DFT results

| crystal | space group | case | theory | remark | result |
|---|---|---|---|---|---|
| nickel disilicide | Fm3̄m, #225 | 0.2 at.% excess Si | RPBE + transition-state theory with r2SCAN vibrations | the same calculation in r2SCAN missed its lab check on diffusion in compounds; which defect holds an off-stoichiometry is unsure; leaves out a mechanism that could be faster | diffusion activation energy Q at 300 °C for net transport of entire formula units (not tracer diffusion) 2.22 eV; log10 of the mass-transport (not tracer) diffusion coefficient of whole formula units in cm²/s at 100 °C -30.1; log10 of the mass-transport (not tracer) diffusion coefficient of whole formula units in cm²/s at 300 °C -19.7; log10 of the mass-transport (not tracer) diffusion coefficient of whole formula units in cm²/s at 400 °C -16.8 |
| ZrSi | Cmcm | 0.2 at.% excess Si | PBEsol + transition-state theory with r2SCAN vibrations | the same calculation in r2SCAN missed its lab check on diffusion in compounds; a lower path may exist | E_a(D_f.u., ∥ c, 300 °C) for net transport of whole formula units, non-tracer 4.60 eV; log10[D_f.u. (cm² s⁻¹)] for net mass transport, not tracer diffusion, at 100 °C, ∥ c -61.6; log10[D_f.u. (cm² s⁻¹)] for net mass transport, not tracer diffusion, at 300 °C, ∥ c -40.3; log10[D_f.u. (cm² s⁻¹)] for net mass transport, not tracer diffusion, at 400 °C, ∥ c -34.3 |
| vanadium disilicide | P6₂22, #180 | 0.2 at.% excess V | RPBE + transition-state theory with r2SCAN vibrations | the same calculation in r2SCAN missed its lab check on diffusion in compounds; leaves out a mechanism that could be faster; a lower path may exist | activation energy for net-transport (non-tracer) diffusion of whole formula units in the basal plane at 300 °C 5.31 eV; base-10 logarithm of the in-plane (basal) formula-unit diffusion coefficient for net, non-tracer transport, in cm²/s, at 100 °C -71.7; base-10 logarithm of the in-plane (basal) formula-unit diffusion coefficient for net, non-tracer transport, in cm²/s, at 300 °C -46.7; base-10 logarithm of the in-plane (basal) formula-unit diffusion coefficient for net, non-tracer transport, in cm²/s, at 400 °C -39.7 |
| titanium disilicide | Cmcm, #63 | stoichiometric crystal | RPBE + transition-state theory with r2SCAN vibrations | the same calculation in r2SCAN missed its lab check on diffusion in compounds; leaves out a mechanism that could be faster; a lower path may exist | diffusion activation energy Q in the b direction at 300 °C for net transport of entire formula units (not tracer diffusion) 4.61 eV; common logarithm of the b-axis net-transport diffusivity (not the tracer value) of whole formula units in cm²/s at 100 °C -59.8; common logarithm of the b-axis net-transport diffusivity (not the tracer value) of whole formula units in cm²/s at 300 °C -38.0; common logarithm of the b-axis net-transport diffusivity (not the tracer value) of whole formula units in cm²/s at 400 °C -32.0 |
| Pt2Si | I4/mmm | 0.2 at.% excess Si | r2SCAN + transition-state theory with r2SCAN vibrations | this method missed its lab check on diffusion in compounds; a lower path may exist | activation energy for net-transport (non-tracer) diffusion of whole formula units in the basal plane at 300 °C 1.52 eV; base-10 logarithm of the in-plane (basal) formula-unit diffusion coefficient for net, non-tracer transport, in cm²/s, at 100 °C -24.0; base-10 logarithm of the in-plane (basal) formula-unit diffusion coefficient for net, non-tracer transport, in cm²/s, at 300 °C -16.8; base-10 logarithm of the in-plane (basal) formula-unit diffusion coefficient for net, non-tracer transport, in cm²/s, at 400 °C -14.8; D_0 for net transport of whole formula units (not tracer), ⟂ c 0.0004 cm²/s; ΔV* of the net-transport diffusivity of whole formula units (not tracer), in the basal plane 0.68 atomic volumes |
| dipalladium silicide | P6̄2m, #189 | 0.2 at.% excess Si | RPBE + transition-state theory with r2SCAN vibrations | the same calculation in r2SCAN missed its lab check on diffusion in compounds; a lower path may exist; the crystal distorts easily, so it may depend on the cell | activation energy for net-transport (non-tracer) diffusion of whole formula units in the basal plane at 300 °C 2.12 eV |
| W5Si3 | I4/mcm | 0.2 at.% excess Si | RPBE + transition-state theory with r2SCAN vibrations | the same calculation in r2SCAN missed its lab check on diffusion in compounds; leaves out a mechanism that could be faster; a lower path may exist | E_a(D_f.u., ∥ c, 300 °C) for net transport of whole formula units, non-tracer 2.72 eV; log10[D_f.u. (cm² s⁻¹)] for net mass transport, not tracer diffusion, at 100 °C, ∥ c -39.1; log10[D_f.u. (cm² s⁻¹)] for net mass transport, not tracer diffusion, at 300 °C, ∥ c -26.3; log10[D_f.u. (cm² s⁻¹)] for net mass transport, not tracer diffusion, at 400 °C, ∥ c -22.7 |
| trinickel silicide | Pm3̄m, #221 | 0.2 at.% excess Ni | PBEsol + transition-state theory with r2SCAN vibrations | the same calculation in r2SCAN missed its lab check on diffusion in compounds; uses lower magnetic states in which it wasn't relaxed | diffusion activation energy Q at 300 °C for net transport of entire formula units (not tracer diffusion) 3.31 eV; log10 of the mass-transport (not tracer) diffusion coefficient of whole formula units in cm²/s at 100 °C -46.8; log10 of the mass-transport (not tracer) diffusion coefficient of whole formula units in cm²/s at 300 °C -31.3; log10 of the mass-transport (not tracer) diffusion coefficient of whole formula units in cm²/s at 400 °C -27.0 |